Simulation summary

1. free-standing Hf0.5Zr0.5O2 slab (parent phase: polar orthorhombic Pca21, orientation: (011), cation layers: 8), polar axis along c, alternating Hf and Zr planes, 1 OH⁻ adsorbed on the positive surface and 1 H⁺ on the negative surface per 37 Å² cell: r2SCAN+rVV10 (remark: not checked against measurements) average Bader charge per cation in cation layer 7 from the P+ surface 2.68 e, average Bader charge per cation in cation layer 8 from the P+ surface 2.62 e